DFT results

Within rev-vdW-DF2, Ti2SbSe6 [#12] is found to have a calculated band gap of 0.00 eV.